{"formula": "Hf2CBi", "sg": "P63/mmc", "case": "(11-20) surface, 5.1 Å film", "xc": "GGA-PBEsol", "specific surface energy [J/m^2]": 1.89}